Task: estimate the transition-state theory on r2SCAN+rVV10 result for bis(cyclopentadienyl)dihydridomolybdenum adsorbed on a-SiO2 (4.1 OH/nm²) (1.45 nm² cell, gas at 10 Pa) (remark: not checked against measurements; one patch of a glass that a learned potential made; the slab has a lower form).
Answer: base-10 logarithm of the equilibrium fractional coverage of the intact adsorbate at 250 °C, without reactions -2.3

Task: estimate the transition-state theory on optB88-vdW//r2SCAN+rVV10 result for (cyclopentadienyl)tris(dimethylamido)hafnium adsorbed on a full inhibitor layer of CF3COOH (bound by CF3COOH → C2OF3* + O* + ½ H2; 3.4 per nm²) on clean W(110) surface (1.48 nm² cell, gas at 10 Pa) (remark: not checked against measurements; the adsorbed precursor is ionized, so this holds only at about one per cell; with estimated vibrations).
Answer: base-10 logarithm of the equilibrium fractional coverage of the intact adsorbate at 250 °C, without reactions -1.4